At the r²SCAN level, Ir2Ni (P-3m1) shows an interband part of Im ε(ω) at a photon energy of 0.5 eV of 200, an interband part of Im ε(ω) at a photon energy of 0.75 eV of 127, an interband part of Im ε(ω) at a photon energy of 1 eV of 79, an interband part of Im ε(ω) at a photon energy of 1.25 eV of 47, an interband part of Im ε(ω) at a photon energy of 1.5 eV of 36 and an interband part of Im ε(ω) at a photon energy of 2 eV of 25.
At the r²SCAN level, Pd3RhSc4 (P4/mmm) shows an interband part of Im ε(ω) at a photon energy of 0.5 eV of 39, an interband part of Im ε(ω) at a photon energy of 0.75 eV of 26, an interband part of Im ε(ω) at a photon energy of 1 eV of 18, an interband part of Im ε(ω) at a photon energy of 1.25 eV of 10, an interband part of Im ε(ω) at a photon energy of 1.5 eV of 7.5 and an interband part of Im ε(ω) at a photon energy of 2 eV of 6.9.
At the r²SCAN level, AgPtBa2 (Amm2) shows an interband part of Im ε(ω) at a photon energy of 0.5 eV of 12, an interband part of Im ε(ω) at a photon energy of 0.75 eV of 7.5, an interband part of Im ε(ω) at a photon energy of 1 eV of 8.4, an interband part of Im ε(ω) at a photon energy of 1.25 eV of 9.2, an interband part of Im ε(ω) at a photon energy of 1.5 eV of 16 and an interband part of Im ε(ω) at a photon energy of 2 eV of 11.
According to r²SCAN, Rh2Hf2Sc (Cmcm) has an interband part of Im ε(ω) at a photon energy of 0.5 eV of 79, an interband part of Im ε(ω) at a photon energy of 0.75 eV of 59, an interband part of Im ε(ω) at a photon energy of 1 eV of 45, an interband part of Im ε(ω) at a photon energy of 1.25 eV of 33, an interband part of Im ε(ω) at a photon energy of 1.5 eV of 23 and an interband part of Im ε(ω) at a photon energy of 2 eV of 15.